Calculated properties

| formula | space group | system | theory | remark | result |
|---|---|---|---|---|---|
| Li2NaAs | R3m, #160 | - | HSE06 | - | volume 21 Å^3/atom |
| TlSiS3 | P-31m | - | rVV10 | - | lowest zone-centre optic mode frequency (negative when imaginary) 22.72 1/cm |
| ordered Zr0.25Ti0.75B | Pmm2, #25 | - | PBEsol | - | lowest zone-centre optic mode frequency (negative when imaginary) 170.7 1/cm; λe-ph 0.418; mean free path le of conduction electrons at 300 K 4.005 nm |
| RhB2 | Pmmn, #59 | - | r²SCAN | - | crystallographic density Dx 7.500 g/cc; mean NN distance 1.903 Å; a-axis length 2.982 Å; lattice constant b 4.606 Å; cell length c 4.014 Å; mean distance between the rhodium site and the 8 closest atoms 2.203 Å |
| NbVNi2 | Imma | - | r²SCAN+rVV10 | - | formation enthalpy -0.1 eV per atom |
| Au2Cs4HCl | P2/m, #10 | - | HSE06 | - | average distance from Cs to its 6 nearest neighbors 3.565 Å |
| N2SeS2O2 | C2/c, #15 | at a pressure of 2 GPa | DD-RSH-CAM | - | calculated min. direct gap 2.906 eV |
| B7N4P3 | I-4m2, #119 | - | SCAN+rVV10 | doubtful | conduction-band effective mass 0.79 mₑ |